When neutral V_N (next to 1 Ge and 3 Mg) in trigonal MgGeN2 (P3m1) (36-atom host supercell) is calculated with GGA-PBEsol, the average displacement of first-nearest-neighbor atoms away from the defect site is 0.017 Å and the displacement d_max of the most displaced host atom is 0.135 Å. We ran r²SCAN on neutral V_La in hexagonal La2O3 (30-atom host supercell) and found that its average displacement of first-nearest-neighbor atoms away from the defect site is 0.327 Å and its displacement d_max of the most displaced host atom is 0.936 Å. When neutral V_Al (site 4 of 5) in tetragonal BaSrAl7Ge (P4mm) (30-atom host supercell) is calculated with GGA-PBE, the average displacement of first-nearest-neighbor atoms away from the defect site is -0.199 Å and the displacement d_max of the most displaced host atom is 0.249 Å. We ran GGA-PBE on neutral V_Ni (site 2 of 3) in monoclinic Pt5Ni3Ge2Si6 (Pm) (32-atom host supercell) and found that its average displacement of first-nearest-neighbor atoms away from the defect site is -0.053 Å and its displacement d_max of the most displaced host atom is 0.298 Å. When neutral V_Ge (site 3 of 5) in monoclinic SiGe5N8 (Pm) (28-atom host supercell) is calculated with GGA-PBEsol, the average displacement of first-nearest-neighbor atoms away from the defect site is 0.021 Å and the displacement d_max of the most displaced host atom is 0.217 Å. We ran GGA-PBEsol on neutral Cu_Ga in hexagonal InCuGa2O4 (P-6m2) (32-atom host supercell) and found that its average displacement of first-nearest-neighbor atoms away from the defect site is 0.032 Å and its displacement d_max of the most displaced host atom is 0.036 Å. When neutral V_Ag (10-fold site) in rhombohedral BaAg4Sb2 (R-3m) (28-atom host supercell) is calculated with GGA-PBEsol, the average displacement of first-nearest-neighbor atoms away from the defect site is -0.068 Å and the displacement d_max of the most displaced host atom is 0.161 Å. We ran GGA-PBEsol on neutral Nb_Ta in trigonal TaNbW2C4 (P3m1) (32-atom host supercell) and found that its average displacement of first-nearest-neighbor atoms away from the defect site is 0.007 Å and its displacement d_max of the most displaced host atom is 0.043 Å.